Crystal & Space group & Case & Theory & Remark & Result \\
\hline
tetragonal SrHfO$_3$ & - & point defect $\mathrm{Bi_{Hf}}$, sublattice concentration 1/8 & DD-r²SCANH & doubtful & total magnetization of the cell 0.500 Bohr magnetons; maximum site-projected spin moment 0.112 Bohr magnetons \\
orthorhombic AuCuAl & Ama2 & - & r²SCAN+D4 & doubtful & D(E) averaged from about 0.4 eV below to about 0.4 eV above E$_F$ 0.238 states/eV per atom \\